DFT results

c-Si, S_Si-Pt_Si, charge +1, spin 1/2, about C1 symmetry, nucleus: Pt with 3 Si at 2.33 to 2.35 Å and 1 S at 2.45 Å, part of the defect and with the most spin; r²SCAN on HSE06 geometries (remark: transition-metal guests' couplings missed their lab check; the orbital term is left out, and may be large; in a test radical the isotropic part was over 25% off the all-electron value); axial ¹⁹⁵Pt hyperfine coupling b (A∥ = a + 2b) 273 MHz